{"formula": "Ti2GaN", "sg": "P63/mmc", "case": "(20-21) surface", "xc": "r²SCAN", "surface formation energy [J/m²]": 1.90}